Computed values

Formula & Case & Functional & Σq_IAO(outer H2O) [e] \\
\hline
[Hf(C$_{6}$H$_{12}$NO$_{3}$)(OH)(H$_{2}$O)$_{2}$] (solvent: water) & capped octahedral, singlet, ligand bound by 3 alcohol O and 1 amine N; ligand, in any protonation state: triethanolamine & ωB97M-V/SMD//B3LYP-D4 with 12 explicit outer waters & -0.36 \\